First-principles data

B20 PtAl [P2_13], neutral vacant Al site (Va_Al), Pt-rich limit, 32-atom supercell by GGA-PBE → defect formation energy 0.88 eV
HfTiSi4 [Amm2], neutral Si vacancy (site 3 of 4), 30-atom cell, from the pure elements by PET-OMAD-S (machine-learned potential) → defect formation energy 1.70 eV
MgZn3S4 [P3m1], neutral vacant S site (Va_S) (site 1 of 4), supercell size: 32 atoms, reference: pure elements by GGA-PBEsol (remark: doubtful: it includes the strain energy of another functional's geometry) → defect formation energy 4.09 eV
fluorite-type AuGa2, neutral vacant Au site (Va_Au), Ga-rich limit, 24-atom supercell by PET-MAD-S 1.6 (machine-learned potential) → defect formation energy 0.97 eV